With PBEsol, we obtain for a (101)-oriented HfZnGa$_2$ surface (space group P4/mmm, #123) a work function φ of 4.14 eV. Calculations on Pb$_2$Sn$_2$Sb$_2$Te (space group R-3m, #166) with r2SCAN yield a principal plasma energy ratio ħω_p,mid/ħω_p,max of 0.80, a solar absorptance α$_s$ (flat surface) of 26 %, a T$_{vis}$ (daylight, 10 nm thick film) of 9 %, a plasmonic figure of merit −ε′/ε″ at 350 nm of 2.22, a spectral reflectance at 350 nm of 80 % and a polarization contrast in reflectance at 350 nm of 3 points. With r2SCAN+rVV10, from the optical spectrum, we obtain for Sc2SnSe6 (space group P-31m) a ħω_p (Drude) of 2.31 eV. With Meep, on r2SCAN, we obtain for MgAgAs (space group F-43m, #216) an extinction ratio of the wire-grid polariser at a wavelength of 365 nm of 53.6 dB and a wire-grid polarizer transmittance at 365 nm of 58 %.